DFT results

Compound; Space group; Functional; Reflectance (450 nm) [%]; Reflectance (550 nm) [%]; Reflectance (633 nm) [%]; Reflectance (650 nm) [%]
B6TaV2; #191; DFT (r2SCAN); 43; 58; 62; 63
InZn5Zr6; #71; DFT (r2SCAN); 54; 55; 56; 55
FeNbNiRh; #47; DFT (r2SCAN); 66; 64; 66; 65
FePd3; #194; DFT (r2SCAN); 63; 67; 67; 67
L12 Rh3Sc; -; DFT (r2SCAN); 54; 72; 76; 77
Ag2InLa2; #65; DFT (r2SCAN); 51; 58; 58; 57
CrMoW6; #65; DFT (r2SCAN); 56; 56; 55; 56
Sc4Ag3Ga; P4/mmm; DFT (r2SCAN); 41; 41; 50; 52
GaMg6Zn2; #71; DFT (r2SCAN); 84; 83; 83; 83
Sc2CBi; P63/mmc; DFT (r2SCAN); 48; 50; 49; 49
Ag2AlGaSc4; #166; DFT (r2SCAN); 43; 47; 49; 49
Ag2CaGa6; #71; DFT (r2SCAN); 60; 62; 62; 62
Pd4InSn; C2/m; DFT (r2SCAN); 43; 54; 61; 63
Ga5Pd2Y4; #10; DFT (r2SCAN); 49; 55; 59; 61
B4NiY; #55; DFT (r2SCAN); 38; 36; 42; 42
Cu3Au2Al; Cmmm; DFT (r2SCAN); 51; 65; 83; 85
AuIn2LaPt; #129; DFT (r2SCAN); 42; 55; 58; 58
CoZn; #51; DFT (r2SCAN); 53; 58; 62; 62
Ga2Sn5Y4; #10; DFT (r2SCAN); 55; 55; 57; 58
AgRhTe4; P2/m; r²SCAN+rVV10; 54; 57; 59; 59
Ga4HfTi2; #139; DFT (r2SCAN); 47; 44; 50; 50
BaAu3Ga; P4/nmm; DFT (r2SCAN); 51; 45; 45; 46
Ge3RhY; #31; DFT (r2SCAN); 52; 53; 54; 55
C3N3OSc8; #166; DFT (r2SCAN); 30; 33; 30; 31